Simulation summary

compound; case; functional; remark; θ_H2O [H2O per nm²]
(100) surface of polar orthorhombic (Pmn21) HfO2; Δμ(H2O) of -1.0 eV w.r.t. an isolated water molecule at 0 K, minimum-energy termination located; r²SCAN+rVV10; not checked against measurements; 7.7
Pbcn ZrO2 (010); Δμ(H2O) of -1.5 eV w.r.t. an isolated water molecule at 0 K, minimum-energy termination located; r²SCAN+rVV10; "not checked against measurements; the Pbcn crystal isn't quite a minimum"; 3.8